{"compound": "rhombohedral CuPd2Co3Se8", "space_group": "R3m", "method": "PBEsol", "a-axis lattice constant [Å]": 7.008, "c [Å]": 17.78}
{"compound": "trigonal ordered In0.875Ga0.125P0.625As0.375", "space_group": "P3m1", "method": "r²SCAN", "a-axis lattice constant [Å]": 4.182, "c [Å]": 27.52}
{"compound": "MgPb2S2Se", "space_group": "P-3m1", "method": "HSE06", "a-axis lattice constant [Å]": 4.068, "c [Å]": 10.20, "mass density [g/cm³]": 6.606, "average nearest-neighbor distance [Å]": 2.855, "shortest interatomic distance d_min [Å]": 2.716}
{"compound": "tetragonal ordered Sn0.25Si0.25Ge0.5", "space_group": "P-4m2", "method": "r²SCAN", "a-axis lattice constant [Å]": 4.119, "c [Å]": 23.41}
{"compound": "Ru7Rh2Pt5", "space_group": "P3m1", "system": "Au substituting for Pt (site 2 of 5), 6.67% Au", "method": "r²SCAN", "a-axis lattice constant [Å]": 2.729, "c [Å]": 30.99, "average distance from the dopant site to its 12 nearest neighbors [Å]": 2.793, "ΔV_atom/V_atom [%]": 0.340}
{"compound": "monoclinic Ga8N3P3Sb2", "space_group": "Cm", "method": "r²SCAN", "a-axis lattice constant [Å]": 24.75, "lattice constant b [Å]": 3.698, "c [Å]": 7.016, "β (conventional cell) [°]": 105.6}
{"compound": "Cu2GeS3", "space_group": "Imm2", "system": "Br substituting for S (next to 2 Cu and 2 Ge), 1 in 15", "method": "r²SCAN", "a-axis lattice constant [Å]": 3.872, "lattice constant b [Å]": 11.13, "c [Å]": 5.237, "average distance from the dopant site to its 4 nearest neighbors [Å]": 2.709, "ΔV_atom/V_atom [%]": 2.802}
{"compound": "wurtzite ZnS", "space_group": "P63mc", "system": "Te substituting for S, 12.5% Te", "method": "HSE06", "a-axis lattice constant [Å]": 3.898, "c [Å]": 6.386, "average distance from the dopant site to its 4 nearest neighbors [Å]": 2.563, "ΔV_atom/V_atom [%]": 5.145}
{"compound": "tetragonal Hf3Ge2", "space_group": "P4/mbm", "system": "Pt atom occupying a Ge lattice site (Pt(Ge)), 1 out of 12", "method": "r²SCAN", "a-axis lattice constant [Å]": 7.127, "c [Å]": 3.709, "average distance from the dopant site to its 9 nearest neighbors [Å]": 2.792, "ΔV_atom/V_atom [%]": 0.485}
{"compound": "W2N3", "space_group": "P63/mmc", "system": "S substituting for N (3-fold site), 1 in 24", "method": "r2SCAN+rVV10", "a-axis lattice constant [Å]": 2.892, "c [Å]": 15.81, "average distance from the dopant site to its 3 nearest neighbors [Å]": 2.395, "ΔV_atom/V_atom [%]": 3.022}
{"compound": "TlSe-type InGaTe2", "space_group": "I4/mcm", "system": "Si substituting for Ga, 1 in 8", "method": "r²SCAN", "a-axis lattice constant [Å]": 8.624, "c [Å]": 6.696, "average distance from the dopant site to its 4 nearest neighbors [Å]": 2.557, "ΔV_atom/V_atom [%]": 0.537}
{"compound": "tetragonal Mg3CaBa2", "space_group": "P4/mmm", "system": "Hf atom occupying a Ca lattice site (Hf(Ca)), 1 out of 4", "method": "r²SCAN", "a-axis lattice constant [Å]": 4.123, "c [Å]": 13.01, "average distance from the dopant site to its 8 nearest neighbors [Å]": 3.128, "ΔV_atom/V_atom [%]": -3.442}